Calculated properties

We ran PBEsol on AlPSSe3 [P1, triclinic] and found that its average volume per atom is 24.6 Å³ per atom. We ran PBEsol on Mg2Pt3Zn3 [Amm2, orthorhombic] and found that its ΘD (elastic) is 312.1 K. We ran HSE06 on V4WAl [P4/mmm, tetragonal] and found that its N(E) within ~0.4 eV of EF is 0.610 states/eV per atom. We ran vdW-DF3-opt1 on MoP2 [Cmc21, orthorhombic] (-1% biaxial strain parallel to (100)) and found that its average volume per atom is 14.5 Å³ per atom.